Calculated properties

compound; space group; theory; compression modulus [GPa]
ScInSe2; R-3m; PET-OMAD-S (machine-learned potential); 44